First-principles data

- beta-silicon carbide, interstitial Fe, N_defect = 1e20 cm^-3, charge state +2, free-carrier scattering omitted: r²SCAN + T-matrix and Boltzmann transport (remark: this method missed its lab check on dopants that give free carriers; the defect's scattering is probably a little low) mean phonon-defect scattering rate τ⁻¹ at 2 THz from the force-constant perturbation V_K alone 0.034 ns⁻¹, mean phonon-defect scattering rate τ⁻¹ at 3 THz from the force-constant perturbation V_K alone 0.19 ns⁻¹, mean phonon-defect scattering rate τ⁻¹ at 4 THz from the force-constant perturbation V_K alone 0.69 ns⁻¹, mean phonon-defect scattering rate τ⁻¹ at 6 THz from the force-constant perturbation V_K alone 5.1 ns⁻¹, mean phonon-defect scattering rate τ⁻¹ at 8 THz from the force-constant perturbation V_K alone 67 ns⁻¹, mean phonon-defect scattering rate τ⁻¹ at 12 THz from the force-constant perturbation V_K alone 120 ns⁻¹